First-principles data

(101)-oriented alpha-cristobalite SiO2 with 4.9 Q3 Si-OH surface sites per nm², band of the antisymmetric Hf-O stretch of O bonded to C and Hf (one mode per cell) at the reacting site after the step O-H* + Hf(OMe)4 → O-Hf(OMe)3* + MeOH, slab model with a cell area of 1.6 nm² by PBEsol (remark: not checked against measurements; the product may have lower forms; less sure, as it couples to atoms that were held) → IR intensity per cell with the field normal to the surface 0.9 km/mol
bare Si(001)-2×1, band of the rock of SiH3 bonded to Si (the lower in wavenumber of 2 such; one mode per cell) at the reacting site after the step Si2H6(g) → Si2H5* + H* (at the two atoms of one dimer (bare Si and bare C)), slab model with a cell area of 2.4 nm² by PBEsol (remark: not checked against measurements; the product may have lower forms) → IR intensity per cell with the field normal to the surface 5.3 km/mol
hydroxylated α-Al2O3(0001) slab bearing 15.3 bridging OH per square nanometer of surface, band of the bend of OH bonded to two Al (the highest in wavenumber of 3 such; one mode per cell) at the reacting site before the step O-H* + SiMe2(NMe2)2 → O-SiMe2(NMe2)* + HNMe2, slab model with a cell area of 1.4 nm² by PBEsol (remark: not checked against measurements; rough, from few k-points) → IR intensity per cell summed over both in-plane directions 37 km/mol
hydroxylated monoclinic HfO2(-111), with 2.3 terminal OH and 2.3 bridging OH per nm², band of the skeletal bend at C bonded to C and three F (mixed with the skeletal bend at C bonded to C and two O; the 3rd highest in wavenumber of 4 such; 3 modes per cell) at the reacting site after the step OH* + CF3COOH → O2CCF3* + H2O, 1.3 nm² cell by rev-vdW-DF2 (remark: not checked against measurements; the product may have lower forms) → IR intensity per cell with the field normal to the surface 11 km/mol
bare Ru(0001) surface, band of the Mo-Cl stretch of Cl bonded to Mo (mixed with the Ru-O stretch of O bonded to Mo and Ru; one mode per cell) at the reacting site after the step MoO2Cl2 → MoO2Cl* + Cl*, slab model with a cell area of 1.0 nm² by PBEsol (remark: not checked against measurements; the product may have lower forms) → IR intensity per cell with the field normal to the surface 13 km/mol
β-Si3N4(0001) with 6.0 NH2 and 6.0 NH per nm², band of the twist of NH2 bonded to two Si (mixed with the Mo-N stretch of N bonded to Mo and Si; the higher in wavenumber of 2 such; one mode per cell) at the reacting site after the step N-MoF5* + N2H4 → N-MoF4(NHNH2)* + HF (earlier: MoF6 binds at N-H and loses F as HF; one surface proton had also moved), 1.5 nm² cell by PBEsol (remark: not checked against measurements; the product may have lower forms; rough, from few k-points) → IR intensity per cell summed over both in-plane directions 230 km/mol
2×1-reconstructed (100) face of germanium with each row consisting of identically oriented OH–Ge–Ge–H dimers, band of the skeletal bend at Hf bonded to three N and O (mixed with the motion of the slab's own bonds; Hf-O stretch of O bonded to Ge and Hf; one mode per cell) at the reacting site after the step O-H* + Hf(NEtMe)4 → O-Hf(NEtMe)3* + HNEtMe, slab model with a cell area of 1.3 nm² by PBEsol (remark: not checked against measurements; the product may have lower forms; rough, from few k-points) → IR intensity per cell summed over both in-plane directions 18 km/mol
clean GaN(0001)-2×2 with Ga adatoms, band of the wag of H bonded to two Ga (one mode per cell) at the reacting site after the step H2O(g) → OH* + H* (at an adatom and the nearest rest atom (bare Ga and bare Ga)), slab model with a cell area of 1.0 nm² by rev-vdW-DF2 (remark: not checked against measurements; the product may have lower forms) → IR intensity per cell with the field normal to the surface 0.0 km/mol